HISS gives cubic TiP [Fm-3m, no. 225] a theoretical band gap of 0.00 eV.